Within B3LYP-D4/C-PCM with 12 explicit outer waters, aqueous [TiCl2(H2O)4]²⁺ (octahedral, singlet) is found to have an average titanium–chlorine bond length of 2.260 Å, a mean Ti–O(water) bond distance of 2.026 Å, a H-bond count with outer waters (solute as donor) of 7 and a nHB accepted from outer-shell waters of 1. [TiOCl₂(OH)₂(H₂O)]²⁻(aq) (singlet state, octahedral geometry) was studied in B3LYP-D4/C-PCM with 12 explicit outer waters (remark: a species often fell apart among outer waters), where its average titanium–chlorine bond length equals 2.910 Å, its Ti–oxo bond length (avg.) equals 1.687 Å, its mean bond length ⟨Ti–OH⟩ equals 1.892 Å, its mean Ti–O(water) bond distance equals 2.117 Å, its H-bond count with outer waters (solute as donor) equals 3 and its nHB accepted from outer-shell waters equals 9. Within B3LYP-D4/C-PCM with 12 explicit outer waters, TiCl₅(H₂O)⁻ (aq) (singlet state, octahedral geometry) is found to have an average titanium–chlorine bond length of 2.341 Å, a mean Ti–O(water) bond distance of 2.098 Å, a H-bond count with outer waters (solute as donor) of 2 and a nHB accepted from outer-shell waters of 4.